Simulation summary

HfVS2Se2 (Pm, No. 6), isolated sheet, 1 ML
functional: vdW-DF2
mean density of states in a window of roughly ±0.2 eV centred on EF: 0.405 states/eV per atom
spin polarization near EF: 81.14 %
maximum site-projected spin moment: 1.160 μB

HfZr2(10-10) slab (P6/mmm, No. 191), thickness t = 8.6 Å
functional: r²SCAN+SOC
mean density of states in a window of roughly ±0.2 eV centred on EF: 1.192 states/eV per atom

Ba4Zn2In (R-3m), (10-11) surface, 14.6 Å film
functional: r2SCAN meta-GGA
mean density of states in a window of roughly ±0.2 eV centred on EF: 0.913 states/eV per atom

fluorite-type NiSi2(311) slab, thickness t = 9.8 Å
functional: DFT (PBEsol)
mean density of states in a window of roughly ±0.2 eV centred on EF: 0.289 states/eV per atom